First-principles data

Crystal	System	Functional	Remark	Molecular adsorption energy (negative if bound) [eV]
a-SiO2 (4.1 OH/nm²)	MoCl5 adsorbed on a full inhibitor layer of 2,2,6,6-tetramethyl-3,5-heptanedione (enol) (bound by Hthd + OH* → C11H19O2* + H2O; 1.4 per nm²), in-plane cell area 1.45 nm²	r2SCAN+rVV10	not checked against measurements; one patch of a glass that a learned potential made; the reference layer relaxed to a lower form; the slab has a lower form	-0.66